At the r2SCAN meta-GGA level, Co1 S8 V4 (P63/mmc, no. 194) shows a mean Bader basin volume (Co) of 10.1 Å³, a mean Bader basin volume (V) of 9.1 Å³ and a mean Bader basin volume (S) of 20.5 Å³.